DFT results

crystal & system & method & remark & O–Si bond length [angstrom] & d(O–Hf_ads) [angstrom] \\
\hline
(101)-oriented α-cristobalite SiO2 with a single-silanol surface concentration of 4.9 × 10¹⁴ cm⁻² & surface O atom (bonded to Si, and to Hf of the adsorbate; 0.4 Å below the adsorbate-free surface's top heavy atom) beside the adsorbed product of the step Hf-O-H* + TiCl4 → Hf-O-TiCl3* + HCl (earlier: HfCl4 binds at O-H and loses Cl as HCl, then H2O replaces the grafted group's Cl with OH, releasing HCl (three times)), adsorbate coverage of 0.61 per nm² & r²SCAN+rVV10 & the product may have lower forms & 1.62 & 1.92 \\